According to BEEF-vdW, a neutral La antisite on the Ru site in intermetallic La2RuZn3 (#166) (24-atom supercell) has a mean density of states in a window of roughly ±0.4 eV centred on E_F of 0.748 states/eV per atom. At the rVV10 level, As substituting for Te (next to 3 Ta) in TaW3Se6Te2 (P3m1) (1 in 6) shows a mean density of states in a window of roughly ±0.4 eV centred on E_F of 0.283 states/eV per atom.